DFT results

compound & symmetry & case & functional & result \\
\hline
MoSe$_2$ & - & 2D slab & r2SCAN & valence band maximum below the vacuum level 5.56 eV \\
AlBNSb(11-20) & P3m1 & 3.4 Å thick & vdW-DF-cx & calculated direct gap E$_g$,dir 1.686 eV \\
GeSb$_2$Te$_4$ & R3m & 2D slab, layer number N = 1 & rev-vdW-DF2 & m$_h$* (harmonic average over directions) 0.321 mₑ \\
C$_4$GeSi$_7$ & P3m1 & neutral Si-site vacancy (site 6 of 7), 36-atom simulation cell & PBE & DOS near E$_F$ (about ±0.4 eV) 0.153 states/eV per atom \\